LaIr2In7 (I4/mmm), 193Ir Mössbauer spectrum | r²SCAN | Ir Mössbauer shift δ (w.r.t. Ir metal): -0.19 mm/s
Mg2CoTa2O8 (C2/c) | r2SCAN+U shifted to the HSE06 gap | zero-frequency electronic refractive index: 1.99 | high-frequency dielectric constant: 3.97 | 589 nm refractive index: 2.03 | long-wavelength birefringence: 0.043 | birefringence at a wavelength of 589 nm: 0.045 | reciprocal dispersive power: 36
Ti2Ni (I4/mcm) | r²SCAN | λ at the reflectance dip: 420 nm | dip reflectance: 48 %
Ag2MnO2(PO4) (C2/m) | HSE | calculated energy gap: 0.85 eV
CsTaV2O8 (P21/m) | r²SCAN | me*: 4.20 mₑ
Co2Mn3Ti(PO4)6 (P1) | r2SCAN+U shifted to the HSE06 gap | nb(589 nm): 1.99 | refractive index for 589 nm light polarised parallel to the a-axis: 2.03 | index of refraction at 589 nm for light polarized perpendicular to the ab-plane: 2.24
Zr4IrPd3 (Pm) | r²SCAN | elastic stiffness constant C44: 60.1 GPa | elastic stiffness constant C55: 27.8 GPa | elastic stiffness constant C66: 60.0 GPa | elastic stiffness constant C15: -2.2 GPa | elastic stiffness constant C25: -1.1 GPa | elastic stiffness constant C35: -1.7 GPa
La2NiP (Cmcm) | r2SCAN+rVV10 | number of electrons in occupied 5d states per La atom: 2.1 | EF-referenced center of mass of the occupied La 5d partial DOS: -2.19 eV | number of electrons in occupied 4f states per La atom: 0.2 | EF-referenced center of mass of the occupied La 4f partial DOS: -1.88 eV | number of electrons in occupied 3d states per Ni atom: 8.9 | EF-referenced center of mass of the occupied Ni 3d partial DOS: -1.75 eV